Calculated properties

gas-phase reaction SnPhCl3 → SnCl3 + Ph | a collision-limit estimate on ωB97M(2)//PBE0-D3(BJ) (remark: not checked against measurements) | log10(k∞,max/s⁻¹) at 200 °C -17.3 | log10(k∞,max/s⁻¹) at 300 °C -10.9 | log10(k∞,max/s⁻¹) at 400 °C -6.5
gas-phase reaction NbF5(NMe3) → NbF5 + NMe3 | a collision-limit estimate on ωB97M(2)//PBE0-D3(BJ) (remark: not checked against measurements) | log10(k∞,max/s⁻¹) at 200 °C 3.6 | log10(k∞,max/s⁻¹) at 300 °C 6.1 | log10(k∞,max/s⁻¹) at 400 °C 7.8